1. o-HfO₂ [Pca2₁], vacancy–Si defect pair (V(O)–Si(Hf)), charge -1, spin 1/2, on the O site with 3 Hf at a mean 2.10 Å, about C1 symmetry, nucleus: O with 1 Si at 1.75 Å and 2 Hf at 2.08 to 2.24 Å, 1.75 Å from the atom with the most spin: DD-PBE0 on HSE06 geometries (remark: the electron may be partly the host's own; the sign means little, as η is near 1) quadrupole coupling eQVzz/h of ¹⁷O -2.92 MHz